Formula; Space group; Method; Average distance between Pt and its 6 nearest neighbours [angstrom]; Average distance between Co and its 6 nearest neighbours [angstrom]
Ti2W2Co3PtSi8; No. 12; r²SCAN; 2.498; 2.377